Simulation summary

1. orthorhombic thallium(III) fluoride (Pnma, #62): r2SCAN shifted to the HSE06 gap refractive index n<sub>a</sub> at 589 nm 1.87, refractive index at 589 nm for light polarized along b 1.80, index of refraction along c at a wavelength of 589 nm 1.79